Calculated properties

chalcopyrite Ga2AsP (space group I-42d, #122), (102) facet by r2SCAN+rVV10 → γ_surf 0.95 J/m²